{"formula": "tetragonal Ti3Pt4", "sg": "I4/mmm", "case": "under uniaxial strain of -1.6% in the [100] direction", "xc": "r²SCAN", "lowest optical phonon at the zone centre (negative if imaginary) [cm⁻¹]": 63.21}
{"formula": "rhombohedral CdPbSSe", "sg": "R3m", "xc": "r²SCAN", "volume [Å³/atom]": 32}